a-Si3N4 surface at coverages of 4.3 nm⁻² for NH2 and 4.3 nm⁻² for NH, etch step (*N)2Si(OH)2 + H2O(g) → (*N)Si(OH)3 + *NH (H2O breaking the Si-N back bond, with a neighbouring group of the surface as the proton's relay; once the site has reacted with 1 H2O), central Si with r(Si–O) = 1.63, 1.66 Å and r(Si–N) = 1.75, 1.79 Å before reaction, scissile bond 1.75 Å, A_cell = 1.16 nm²; HSE06-D3(BJ)//r²SCAN+rVV10 (remark: one patch of a glass that a learned potential made; one site of one small amorphous model; the surface is metastable, as it has a lower form); calculated gap of the thin slab with its surface states (before the step) 4.63 eV; highest occupied level of the slab (before the step, relative to vacuum) -5.60 eV; lowest unoccupied level of the slab (before the step, relative to vacuum) -0.97 eV
Si0.5Ge0.5(100)-(2×1), with one F on each dimer atom, etch step F2(g) → F (on a further Ge) + F (on the site's neighbour Si and a further Ge), with the surface's Si-Ge parted (the first reaction of F2 near the Si-Si back bond of (*Si)2SiF2; once the site has reacted with 1 F2), near the site: one Si that starts bonded to Si at 2.33, Ge at 2.39, Ge at 2.39 and Ge at 2.40 Å, 1.22 nm² cell; r²SCAN+rVV10 (remark: its k-points omit Γ, so the gap may be too wide; one random arrangement of the alloy); calculated gap of the thin slab with its surface states (before the step) 1.49 eV; calculated gap of the thin slab with its surface states (at the transition state) 0.52 eV; calculated gap of the thin slab with its surface states (with the products adsorbed) 1.25 eV
OH-terminated α-cristobalite SiO2(101) with 4.9 OH nm⁻² as single silanols, reaction Ge-O-H* + InMe3 → Ge-O-InMe2* + CH4 (next cycle's ligand exchange; following O-H* + GeCl4 → O-GeCl3* + HCl and then O-GeCl3* + H2O → O-GeCl2(OH)* + HCl and then O-GeCl2(OH)* + H2O → O-GeCl(OH)2* + HCl and then O-GeCl(OH)2* + H2O → O-Ge(OH)3* + HCl; the grafted Ge is bonded to one O of the surface), A_cell = 1.63 nm²; HSE06-D3(BJ)//r²SCAN+rVV10; calculated gap of the thin slab with its surface states (before the step) 7.57 eV; highest occupied level of the slab (before the step, relative to vacuum) -9.00 eV; lowest unoccupied level of the slab (before the step, relative to vacuum) -1.44 eV; calculated gap of the thin slab with its surface states (at the transition state) 5.44 eV; calculated gap of the thin slab with its surface states (after the step, with any gaseous product gone) 5.67 eV; highest occupied level of the slab (after the step, with any gaseous product gone, relative to vacuum) -7.35 eV
Ge(110) surface with each topmost Ge atom bonded to one H atom, etch step (*Ge)(*GeH)2Ge(OH) + H2O(g) + H2O(g) → (*Ge)(*GeH)Ge(OH)2 + *GeH2 + H2O(g) (H2O breaking the Ge-Ge chain bond, with a second H2O as the proton's relay), A_cell = 1.36 nm²; r²SCAN+rVV10 (remark: its k-points omit Γ, so the gap may be too wide); calculated gap of the thin slab with its surface states (before the step) 2.12 eV; calculated gap of the thin slab with its surface states (at the transition state) 1.92 eV; calculated gap of the thin slab with its surface states (after the step, with any gaseous product gone) 2.03 eV
dimerized Si(100)-(2×1) with one terminal Si-F bond per dimer atom, etch step (*Si)2(*SiF)SiF + F2(g) → (*Si)2SiF2 + *SiF2 (F2 breaking the Si-Si dimer bond; doped with P; P in place of a subsurface Si, two bonds from the site), A_cell = 1.18 nm²; HSE06-D3(BJ)//r²SCAN+rVV10 (remark: a state is metallic, and so sensitive to the k-mesh; its electronic state is in doubt; its k-points omit Γ, so the gap may be too wide); calculated gap of the thin slab with its surface states (before the step) 0.00 eV
pristine α-Al2O3(1-102), etch step Cl2(g) → Cl (on 1 Al) + Cl (on 1 O) (Cl2 breaking its Cl-Cl bond), A_cell = 1.22 nm²; r²SCAN+rVV10; calculated gap of the thin slab with its surface states (before the step) 4.76 eV; calculated gap of the thin slab with its surface states (at the transition state) 2.23 eV; calculated gap of the thin slab with its surface states (with the products adsorbed) 2.52 eV
AlN(0001) with 0.75 ML OH and 0.25 ML H2O on the top-layer Al sites, etch step *Al + *OH + HI(g) → *Al-I + H2O(g) (HI turning OH into H2O), A_cell = 1.00 nm²; HSE06-D3(BJ)//r²SCAN+rVV10 (remark: one edge is a state of the slab's back; other bonds change too; the polar slab has an unscreened field; the surface is metastable, as it has a lower form); calculated gap of the thin slab with its surface states (after the step, with any gaseous product gone) 3.08 eV; highest occupied level of the slab (after the step, with any gaseous product gone, relative to vacuum) -6.92 eV; lowest unoccupied level of the slab (after the step, with any gaseous product gone, relative to vacuum) -3.84 eV